First-principles data

crystal; symmetry; system; functional; remark; result
Zn₂ScBa; P4/mmm, No. 123; -; EV93; -; theoretical VBM–CBM gap 0.00 eV
Zn₄HgS₂Te₃; Cm, No. 8; -; Stillinger-Weber (force field); without LO-TO splitting; highest phonon wavenumber at q = 0 (without LO–TO splitting) 425 cm^-1
Pb4MgS5; I4; -; r²SCAN; -; electron effective mass 0.26 m_0
PbHfSr₂O₆ (010) surface; P2₁/c, No. 14; film thickness 8.8 Å; HISS; -; theoretical VBM–CBM gap 3.78 eV
Mg2TaN3; C2/c; (110) surface, 14.9 Å film; vdW-DF-C09; -; theoretical VBM–CBM gap 1.84 eV
Sb₄STe₅; -; neutral Te vacancy (site 5 of 5) in a sheet, 20-atom supercell; HISS; doubtful; electron affinity (EA) 4.48 eV
Sn₄GeTe₅ (11-20) surface; R-3m, No. 166; film thickness 6.6 Å; HSE06; doubtful: the cells may differ in a second way, such as a distortion that only some of them made, so their differences needn't come from the stated change; ionisation energy 4.60 eV
Cd2HgO3; Imm2; (010) surface, 21.7 Å film; r²SCAN; doubtful: the gap is so narrow that the bands may be crossed or inverted; theoretical VBM–CBM gap 0.08 eV
Zn₃CdS₂Te₂; P3m1, No. 156; neutral S vacancy (next to 3 Cd and 1 Zn), 32-atom simulation cell, with respect to the elemental phases; HSE06; doubtful: it includes the strain energy of another functional's geometry; formation energy 3.21 eV
TaPd2; -; (001) film, about 12 Å thick, with Ag for the outermost Pd; HSE06; -; theoretical VBM–CBM gap 0.00 eV
AlAuTi (11-20) surface; P6₃/mmc, No. 194; film thickness 8.8 Å; PBEsol; -; surface energy 1.73 J m⁻²
AuRu₂La₅; Fmmm, No. 69; Ru-site Ni, 1/8 substitution; PBEsol; -; energy of substitution 0.15 eV
Zn₃HgS₃Te (11-20) surface; P3m1, No. 156; film thickness 8.0 Å; LDA; doubtful: it includes the strain energy of another functional's geometry; surface energy 0.32 J m⁻²
Ni₃Pt₄Fe (100) surface; I4/mmm, No. 139; film thickness 7.6 Å; PBEsol; -; surface energy 2.47 J m⁻²
AcAt3; P63/m; -; PBEsol; -; theoretical VBM–CBM gap 2.34 eV
MoNb₂Ta₅C₈; C2/m, No. 12; neutral C vacancy (next to 2 Nb and 4 Ta), 32-atom simulation cell, with respect to the elemental phases; PBEsol; -; formation energy 0.63 eV
MnIrCoAl; F-43m; (110) surface, 6.2 Å film; r²SCAN; -; net magnetic moment μ 1.29 μB/atom
SnGe10Si; P3m1; neutral Si vacancy, 48-atom cell, from the pure elements; PBEsol; doubtful: a label or description may not fit the structure that was computed; formation energy 1.85 eV
Sc2Pd5Au5; C2/m; neutral Pd vacancy (next to 5 Au, 4 Pd and 3 Sc), 36-atom cell; r²SCAN; -; density of states within about 0.4 eV of the Fermi energy 0.307 states/eV per atom
AlZn₂Ba₂ (010) surface; C2/m, No. 12; film thickness 4.9 Å; PBEsol; -; surface energy 0.51 J m⁻²
ScCuGe; P-62m; (10-10) surface, 22.3 Å film; vdW-DF; doubtful: it includes the strain energy of another functional's geometry; surface energy 1.62 J m⁻²
PdRhLaSi₂; I-4m2, No. 119; -; MS-B86bl; -; density of states within about 0.2 eV of the Fermi energy 0.785 states/eV per atom
RaLi₂GeSe₄ (100) surface; I-42m, No. 121; film thickness 3.5 Å; PBEsol; -; ionisation energy 5.56 eV
TiNb2TaC4; P4/mmm; neutral C vacancy (next to 2 Nb, 2 Ta and 2 Ti), 32-atom cell; r2SCAN+SOC; -; density of states within about 0.4 eV of the Fermi energy 0.323 states/eV per atom